Calculated properties

HSE06 gives interstitial H near the interface of nitrided SiO2 on the polar faces of 4H-SiC (0.3 Å into the amorphous SiO2 from interface 2, the C face, (000-1), of 4H-SiC against nitrided SiO2, bonded to 1 N at charge +1, bonded to 1 C at charge -1) (remark: one site in one model; a metastable level; includes a wider rearrangement of the stack; its rebonding leaves an atom further out short of a bond; this method missed its lab check) an E_t − E_v (0/-1), a-SiO2 of 3.77 eV and a depth of the (0/-1) defect level below the conduction band edge of amorphous SiO2 of 3.71 eV.
HSE06 predicts that Zn_Si near the a-SiO2/a-InGaZnO4 interface (1.0 Å into the amorphous SiO2 from interface 1, at a site bonded to 4 O) (remark: one site in one model; includes a wider rearrangement of the stack; involves a charge at which the stack's own anions bond to each other; not converged with the cell's size; this method missed its lab check) has an E_t − E_v (+1/-2), a-SiO2 of 2.05 eV and a depth of the (+1/-2) defect level below the conduction band edge of amorphous SiO2 of 5.42 eV.
HSE06 gives C interstitial near the SiO2/Si3N4 interface (1.3 Å into the amorphous SiO2 from interface 2, bonded to 1 N + 1 O + 1 Si at charge +2, bonded to 1 O + 2 Si at charge -2) (remark: one site in one model; one charge is only metastable; the defect moves or rebonds away from this site; its depth differs with its charge; this method missed its lab check) an E_t − E_v (+1/0), a-SiO2 of 1.75 eV and a depth of the (+1/0) defect level below the conduction band edge of amorphous SiO2 of 5.72 eV.
HSE06 predicts that a Si vacancy near the SiO2/Si0.5Ge0.5(001) interface (Si0.5Ge0.5 strained to Si) (7.9 Å into the Si0.5Ge0.5 from interface 1, at a site bonded to 2 Ge + 2 Si) (remark: one site in one model; this method missed its lab check) has an E_t − E_v (-1/-2), a-SiO2 of 4.47 eV and a depth of the (-1/-2) defect level below the conduction band edge of amorphous SiO2 of 3.00 eV.